Calculated properties

rhombohedral Nb$_{2}$SnNa$_{3}$N$_{5}$ (space group R3m, No. 160) by r2SCAN → mass per unit volume 5.07 g/cm^3, cohesive energy per atom 4.67 eV per atom